According to r²SCAN, an O atom (of a hydroxyl; neighbours Zn at 2.02 Å (which has 4 O), Zn at 2.06 Å (4 O), Zn at 2.10 Å (4 O); H at 0.972 Å; 0.97 Å from the defect) at interstitial H (charge -1; as a hydroxyl; nearest metals Zn at 2.4 Å, Zn at 2.5 Å, Zn at 2.6 Å, In at 3.3 Å and Ga at 3.4 Å) in amorphous InGaZnO4 of low density (5.53 g/cm³) (remark: such values missed their lab check; a learned potential made the glass; it may ionize in a larger cell; metals trap two of the electrons, and in HSE06 such forms are almost never as stable as charge +1; includes a lasting rearrangement of the glass) has an electric quadrupole coupling constant C_Q of the O-17 nucleus of -6.21 MHz and an electric-field-gradient (EFG) asymmetry η of 0.41.